DFT results

formula & space group & theory & result \\
\hline
Ra2OsO5(OH) & Cm & r²SCAN & electron density-of-states effective mass 2.1 m_e; effective conduction band density of states (300 K) 7.9e+19 per cm³; gap to the next-higher conduction band in the same spin channel 0.33 eV; hole eff. mass 10 m_e; effective hole mass for density of states calculations 10 m_e; effective valence band density of states (300 K) 7.9e+20 per cm³ \\
ReSm3O8 & P2_1/c & r²SCAN & electron density-of-states effective mass 3.2 m_e; effective conduction band density of states (300 K) 1.4e+20 per cm³; energy offset of the second conduction band from the first 0.02 eV; hole eff. mass 9.0 m_e; effective hole mass for density of states calculations 8.6 m_e; effective valence band density of states (300 K) 6.3e+20 per cm³ \\
Mg4Cu11O15 & Pm & r²SCAN & electron density-of-states effective mass 7.8 m_e; effective conduction band density of states (300 K) 5.5e+20 per cm³; gap to the next-higher conduction band in the same spin channel 0.01 eV; hole eff. mass 1.6 m_e; effective hole mass for density of states calculations 3.7 m_e; effective valence band density of states (300 K) 1.8e+20 per cm³ \\
cuprous nitride & Pm-3m & r²SCAN & electron density-of-states effective mass 0.76 m_e; effective conduction band density of states (300 K) 1.6e+19 per cm³; energy offset of the second conduction band from the first 3.57 eV; hole eff. mass 0.68 m_e; effective hole mass for density of states calculations 2.1 m_e; effective valence band density of states (300 K) 7.6e+19 per cm³ \\
C11H13N3O3 & P2_1 & r²SCAN+rVV10 & electron density-of-states effective mass 11 m_e; effective conduction band density of states (300 K) 8.7e+20 per cm³; energy offset of the second conduction band from the first 0.00 eV; hole eff. mass 13 m_e; effective hole mass for density of states calculations 10 m_e; effective valence band density of states (300 K) 8e+20 per cm³ \\
hedenbergite (FeCaSi2O6) & - & r²SCAN+U & electron density-of-states effective mass 4.3 m_e; effective conduction band density of states (300 K) 2.3e+20 per cm³; gap to the next-higher conduction band in the same spin channel 0.00 eV; hole eff. mass 15 m_e; effective hole mass for density of states calculations 11 m_e; effective valence band density of states (300 K) 8.7e+20 per cm³ \\
Al4La2Ba6O15 & P2/c & r²SCAN & electron density-of-states effective mass 0.68 m_e; effective conduction band density of states (300 K) 1.4e+19 per cm³; energy offset of the second conduction band from the first 0.05 eV; hole eff. mass 9.0 m_e; effective hole mass for density of states calculations 6.7 m_e; effective valence band density of states (300 K) 4.3e+20 per cm³ \\
FeCu2Ba2F12 & P-1 & r²SCAN+U & electron density-of-states effective mass 9.7 m_e; effective conduction band density of states (300 K) 7.6e+20 per cm³; gap to the next-higher conduction band in the same spin channel 0.75 eV; hole eff. mass 5.9 m_e; effective hole mass for density of states calculations 5.2 m_e; effective valence band density of states (300 K) 3e+20 per cm³ \\
VKOF3 & C2/m & r²SCAN+U & electron density-of-states effective mass 20 m_e; effective conduction band density of states (300 K) 2.2e+21 per cm³; gap to the next-higher conduction band in the same spin channel 0.00 eV; effective hole mass for density of states calculations 34 m_e; effective valence band density of states (300 K) 5.1e+21 per cm³; valence-band separation E_v1 − E_v2 within the VBM spin channel 0.01 eV \\
strontium selenite & P2_1/c & r²SCAN & electron density-of-states effective mass 2.6 m_e; effective conduction band density of states (300 K) 1e+20 per cm³; energy offset of the second conduction band from the first 0.17 eV; hole eff. mass 5.8 m_e; effective hole mass for density of states calculations 15 m_e; effective valence band density of states (300 K) 1.4e+21 per cm³ \\
K2MnF5·H2O & P2_1/m & r²SCAN+U & electron density-of-states effective mass 8.7 m_e; effective conduction band density of states (300 K) 6.5e+20 per cm³; gap to the next-higher conduction band in the same spin channel 1.93 eV; hole eff. mass 3.5 m_e; effective hole mass for density of states calculations 10 m_e; effective valence band density of states (300 K) 8.3e+20 per cm³ \\
AsI & C2/m & r²SCAN+rVV10 & electron density-of-states effective mass 0.45 m_e; effective conduction band density of states (300 K) 7.5e+18 per cm³; energy offset of the second conduction band from the first 0.52 eV; hole eff. mass 0.68 m_e; effective hole mass for density of states calculations 0.91 m_e; effective valence band density of states (300 K) 2.2e+19 per cm³ \\
MgCaRaP2 & Cmc2_1 & r²SCAN+rVV10 & electron density-of-states effective mass 0.48 m_e; effective conduction band density of states (300 K) 8.2e+18 per cm³; energy offset of the second conduction band from the first 1.23 eV; hole eff. mass 0.58 m_e; effective hole mass for density of states calculations 0.83 m_e; effective valence band density of states (300 K) 1.9e+19 per cm³ \\
Mn3Tl2Cl8 & C2/m & r²SCAN+U+rVV10 & electron density-of-states effective mass 9.3 m_e; effective conduction band density of states (300 K) 7.1e+20 per cm³; gap to the next-higher conduction band in the same spin channel 0.00 eV; hole eff. mass 5.2 m_e; effective hole mass for density of states calculations 4.6 m_e; effective valence band density of states (300 K) 2.4e+20 per cm³ \\
Na3NpSb2Se6 & C2/m & r²SCAN+rVV10 & electron density-of-states effective mass 1.6 m_e; effective conduction band density of states (300 K) 5e+19 per cm³; gap to the next-higher conduction band in the same spin channel 0.25 eV; hole eff. mass 11 m_e; effective hole mass for density of states calculations 7.6 m_e; effective valence band density of states (300 K) 5.3e+20 per cm³ \\
YPbF5 & C2/c & r²SCAN & electron density-of-states effective mass 1.3 m_e; effective conduction band density of states (300 K) 3.6e+19 per cm³; energy offset of the second conduction band from the first 0.11 eV; hole eff. mass 4.0 m_e; effective hole mass for density of states calculations 6.1 m_e; effective valence band density of states (300 K) 3.8e+20 per cm³ \\
K4U3TiO12 & I4/mmm & r²SCAN+U & electron density-of-states effective mass 24 m_e; effective conduction band density of states (300 K) 3e+21 per cm³; gap to the next-higher conduction band in the same spin channel 0.41 eV; effective hole mass for density of states calculations 25 m_e; effective valence band density of states (300 K) 3.2e+21 per cm³; valence-band separation E_v1 − E_v2 within the VBM spin channel 0.83 eV \\
Li3SbO3 & I-43m & r²SCAN & electron density-of-states effective mass 3.4 m_e; effective conduction band density of states (300 K) 1.6e+20 per cm³; energy offset of the second conduction band from the first 0.00 eV; hole eff. mass 5.4 m_e; effective hole mass for density of states calculations 11 m_e; effective valence band density of states (300 K) 9.4e+20 per cm³ \\
AlBr2Cl & Amm2 & r²SCAN+rVV10 & electron density-of-states effective mass 0.65 m_e; effective conduction band density of states (300 K) 1.3e+19 per cm³; energy offset of the second conduction band from the first 1.24 eV; hole eff. mass 2.1 m_e; effective hole mass for density of states calculations 3.3 m_e; effective valence band density of states (300 K) 1.5e+20 per cm³ \\
Pd3CaBa2O6 & Fmmm & r²SCAN & electron density-of-states effective mass 6.7 m_e; effective conduction band density of states (300 K) 4.4e+20 per cm³; energy offset of the second conduction band from the first 0.00 eV; hole eff. mass 4.1 m_e; effective hole mass for density of states calculations 7.9 m_e; effective valence band density of states (300 K) 5.6e+20 per cm³ \\
ordered Cs1.5K0.5Se & P-4m2 & r²SCAN+rVV10 & electron density-of-states effective mass 0.35 m_e; effective conduction band density of states (300 K) 5.1e+18 per cm³; energy offset of the second conduction band from the first 0.66 eV; hole eff. mass 2.6 m_e; effective hole mass for density of states calculations 2.4 m_e; effective valence band density of states (300 K) 9.4e+19 per cm³ \\
AlPO4 & C2 & r²SCAN & electron density-of-states effective mass 0.59 m_e; effective conduction band density of states (300 K) 1.1e+19 per cm³; energy offset of the second conduction band from the first 0.62 eV; hole eff. mass 19 m_e; effective hole mass for density of states calculations 12 m_e; effective valence band density of states (300 K) 1e+21 per cm³ \\
FeUSe3 & Cmcm & r²SCAN & electron density-of-states effective mass 8.3 m_e; effective conduction band density of states (300 K) 6.1e+20 per cm³; gap to the next-higher conduction band in the same spin channel 0.00 eV; hole eff. mass 3.5 m_e; effective hole mass for density of states calculations 4.5 m_e; effective valence band density of states (300 K) 2.4e+20 per cm³ \\
RaRhF6 & R-3m & r²SCAN & electron density-of-states effective mass 8.3 m_e; effective conduction band density of states (300 K) 6e+20 per cm³; gap to the next-higher conduction band in the same spin channel 2.35 eV; absolute energy difference between the majority- and minority-spin conduction band edges 2.16 eV; hole eff. mass 8.6 m_e; effective hole mass for density of states calculations 5.4 m_e \\